Simulation summary

According to DFT-r2SCAN, ordered ZrAgSi0.75Ge1.25 (I4mm) has a V/N of 17.7 Å3/atom.
At the PET-MAD-S 1.6 (machine-learned potential) level, NbSi2Ti2 (P4/mbm) shows a V/N of 15.3 Å3/atom.
At the DFT-r2SCAN level, ThIr2Ge2 (P4/nmm) shows a V/N of 18.4 Å3/atom.
According to PET-OMat-S (machine-learned potential), Au6InSb (Pmm2) has a V/N of 19.4 Å3/atom.